Computed values

Crystal & Case & Functional & Remark & Result \\
\hline
amorphous In-Ga-Zn oxide (In:Ga:Zn = 2:1:3) & Zn atom (bonded to 4 O at 1.95 to 2.03 Å), defect-free, quenched sample 4 & r²SCAN & such values missed their lab check; a learned potential made the glass & electric quadrupole interaction constant C_Q(⁶⁷Zn) 23.4 MHz; η (EFG) 0.17 \\
β-Si$_{3}$N$_{4}$(0001) functionalized with 6.0 NH$_{2}$ and 6.0 NH per square nanometer & reaction N-H* + N-Ta(NMe2)4* → (N)2Ta(NMe2)3* + HNMe2 (later ligand exchange; following N-H* + Ta(NMe2)5 → N-Ta(NMe2)4* + HNMe2; the grafted Ta is bonded to one NH of the surface), in-plane supercell area of 1.50 nm² & HSE06-D3(BJ)//r²SCAN+rVV10 & r2SCAN+rVV10 missed its lab check on barriers; may be largely strain & activation energy 1.58 eV; reverse barrier height measured from the adsorbed product state 0.92 eV \\